Simulation summary

The (011) face of Tl2MgNiAl10F36 [P-1, #2] was studied in r2SCAN meta-GGA, where its surface energy equals 0.87 J/m2.
The (10-1) face of CsTlBa2V2O8 [P21, #4] was studied in r2SCAN meta-GGA, where its surface energy equals 0.40 J/m2.
Within r2SCAN meta-GGA, the (21-30) face of VWMo [P3m1, #156] is found to have a surface energy of 3.37 J/m2.
Within r2SCAN+rVV10, the (0001) surface of ScInS2 [R-3m] (remark: may be polar) is found to have a surface energy of 0.67 J/m2.
The (10-17) face of LaSb3Te6 [R3m, #160] was studied in r2SCAN+rVV10, where its surface energy equals 0.46 J/m2.
Within r2SCAN meta-GGA, the (01-15) surface of Cu(CO)(BF4) [R3m] is found to have a surface energy of 0.15 J/m2.
The (10-10) face of PbMo6O12 [R-3, #148] was studied in r2SCAN meta-GGA (remark: may be polar), where its surface energy equals 1.02 J/m2.
The (10-13) face of CaPd5 [P6/mmm, #191] was studied in r2SCAN meta-GGA, where its surface energy equals 1.49 J/m2.
Within r2SCAN meta-GGA, the (10-3) face of Sc5Si2S3 [C2/m, #12] is found to have a surface energy of 0.77 J/m2.
Within r2SCAN meta-GGA, the (10-10) face of BeTaN2 [P63mc, #186] is found to have a surface energy of 1.32 J/m2.
Within r2SCAN+rVV10, the (11-20) surface of 3R-MoSe2 [R3m] is found to have a surface energy of 1.87 J/m2.
The (013) face of WMoO2S2 [Pmc21, #26] was studied in r2SCAN+rVV10 (remark: may be polar), where its surface energy equals 1.20 J/m2.